Simulation summary

Ir5RhSi4 (C2/m), +3.6% biaxial strain in the (001) plane / PET-OMat-S (machine-learned potential) / volume: 15 Å³/atom
Ba2Ca2O2SeTe (P3m1) / r2SCAN+D3(BJ) / volume: 29 Å³/atom